Calculated properties

We ran HSE on AgGa2PSe2 in I-4m2 and found that its calculated smallest direct gap is 1.313 eV. When Zr6N6TeS2 in P-31m is calculated with mBEEF, the volume is 15 Å³ per atom. When Cu6Ge in R-3m (at 6 GPa) is calculated with r²SCAN, the density of states within about 0.2 eV of the Fermi level is 0.267 states/eV per atom. When Ni5CuGa4 in P4/mmm is calculated with PET-OMat-S (machine-learned potential), the volume is 12 Å³ per atom.